Calculated properties

PBE gives NbWTe4 (No. 187) (remark: doubtful: it includes the strain energy of another functional's geometry) an E_form of -0.25 eV/atom.
rev-vdW-DF2 predicts that WV3Se2Te6 (No. 156) has an E_form of -0.32 eV/atom.
MACE-MPA-0 (machine-learned potential) gives Ca2NbSnO6 (No. 87) an E_form of -2.59 eV/atom.
r2SCAN gives TaNb2VO10 (No. 38) an E_form of -2.73 eV/atom.
MACE-MPA-0 (machine-learned potential) predicts that IrNiGe (No. 38) has an E_form of -0.16 eV/atom.
TPSS predicts that KYCu2O4 (No. 38) (remark: doubtful: it includes the strain energy of another functional's geometry) has an E_form of -1.49 eV/atom.
revTPSS gives WMoN2 (No. 25) an E_form of -0.25 eV/atom.
PBEsol gives In2AlN2As (No. 156) an E_form of -0.13 eV/atom.
SevenNet-0 (machine-learned potential) gives InAl4N5 (No. 160) an E_form of -1.06 eV/atom.
r2SCAN predicts that CaCdHg6S8 (No. 111) (remark: doubtful) has an E_form of -0.50 eV/atom.
PBEsol predicts that TaSiC2 (No. 156) has an E_form of 0.12 eV/atom.
PET-OMAD-S (machine-learned potential) predicts that Sn2GeAs4 (P21/m) has an E_form of 0.19 eV/atom.
LDA gives Re2Se3Te (No. 156) (remark: doubtful: it includes the strain energy of another functional's geometry) an E_form of -0.03 eV/atom.
PBE gives ZrVC2 (No. 166) an E_form of -0.61 eV/atom.
PBEsol gives Fe2Pt3Ni3 (No. 115) (remark: doubtful: it includes the strain energy of another functional's geometry) an E_form of -0.15 eV/atom.
r2SCAN predicts that NbSiC2 (No. 156) has an E_form of -0.03 eV/atom.